{"compound": "Zr5Fe4Co", "space_group": "P4/mmm", "system": "(110) surface plane, 4.4 Å film", "method": "PBEsol+DMFT", "maximum PM-phase persistent d-shell moment [μB]": 0.953, "largest instantaneous d-electron local moment [μB]": 1.986, "quasi-particle mass in units of the bare band mass": 1.795}
{"compound": "Mg2NiTe3", "space_group": "P6322", "method": "PBEsol+DMFT", "remark": "not the ground state", "maximum PM-phase persistent d-shell moment [μB]": 0.373, "largest instantaneous d-electron local moment [μB]": 1.029, "quasi-particle mass in units of the bare band mass": 1.728}